Simulation summary

Crystal	Space group	Method	Remark	Result
Rb2K2Se3S3	Cm	PET-MAD-S 1.6 (machine-learned potential)	-	formation energy -1.0 eV per atom
La2BiScO6	P4/mmm	vdW-DF-C09	doubtful: it includes the strain energy of another functional's geometry	formation energy -2.8 eV per atom
Mg2RuO4	Cmce	SevenNet-0 (machine-learned potential)	-	formation energy -1.7 eV per atom
MgCu4O5	I-4m2	PET-OMat-S (machine-learned potential)	-	shear modulus (Hill average) 20.58 GPa; Young's modulus (Hill average) 58.64 GPa; elastic constant C11 188.1 GPa; elastic constant C12 91.00 GPa; elastic constant C13 125.6 GPa; elastic constant C33 128.1 GPa